First-principles data

According to r2SCAN, the Zr-Pt-Ga compound Zr₂PtGa₂ in C2/m has a Ga 4p orbital occupancy per atom of 2.4 and an E_F-referenced center of mass of the occupied Ga 4p partial DOS of -2.82 eV.
According to r2SCAN, the Sc-Cr-Mn compound ScCrMn in I2₁2₁2₁ has a Sc 3d orbital occupancy per atom of 1.9, an E_F-referenced center of mass of the occupied Sc 3d partial DOS of -1.46 eV, a Cr 3d orbital occupancy per atom of 5.0, an E_F-referenced center of mass of the occupied Cr 3d partial DOS of -2.11 eV, a Mn 3d orbital occupancy per atom of 5.6 and an E_F-referenced center of mass of the occupied Mn 3d partial DOS of -3.20 eV.
At the r2SCAN level, the strontium palladium copper germanide Sr₂PdCu₃Ge₄ in P4̄m2 shows a Ge 4p orbital occupancy per atom of 3.3 and an E_F-referenced center of mass of the occupied Ge 4p partial DOS of -2.84 eV.
At the r2SCAN level, Ca2AgAu2 in Immm shows an Ag 4d orbital occupancy per atom of 9.9, an E_F-referenced center of mass of the occupied Ag 4d partial DOS of -4.82 eV, an Au 5d orbital occupancy per atom of 9.8 and an E_F-referenced center of mass of the occupied Au 5d partial DOS of -4.76 eV.
At the r2SCAN level, the Sc-Rh-Zn-Al compound ScRh₄ZnAl₂ in P4/mmm shows a Sc 3d orbital occupancy per atom of 1.8, an E_F-referenced center of mass of the occupied Sc 3d partial DOS of -2.97 eV, a Rh 4d orbital occupancy per atom of 8.5, an E_F-referenced center of mass of the occupied Rh 4d partial DOS of -2.71 eV, a Zn 3d orbital occupancy per atom of 10 and an E_F-referenced center of mass of the occupied Zn 3d partial DOS of -7.14 eV.
At the r2SCAN level, the Mg-Au compound MgAu₁₁ in Cmmm shows an Au 5d orbital occupancy per atom of 9.8 and an E_F-referenced center of mass of the occupied Au 5d partial DOS of -4.42 eV.
According to r²SCAN+U, chenite Pb₄Cu(SO₄)₂(OH)₆ has a H 1s orbital occupancy per atom of 0.3, a hydrogen 1s band centre (filled states only, valence band top at zero) of -5.82 eV, a S 3p orbital occupancy per atom of 1.2, a sulfur 3p band centre (filled states only, valence band top at zero) of -6.24 eV, an O 2p orbital occupancy per atom of 4.9 and an oxygen 2p band centre (filled states only, valence band top at zero) of -3.04 eV.
At the r2SCAN level, the Zr-Nb-Zn compound ZrNb₃Zn₈ in P3m1 shows a Zr 4d orbital occupancy per atom of 3.6, an E_F-referenced center of mass of the occupied Zr 4d partial DOS of -1.67 eV, a Nb 4d orbital occupancy per atom of 4.8, an E_F-referenced center of mass of the occupied Nb 4d partial DOS of -1.44 eV, a Zn 3d orbital occupancy per atom of 9.9 and an E_F-referenced center of mass of the occupied Zn 3d partial DOS of -7.32 eV.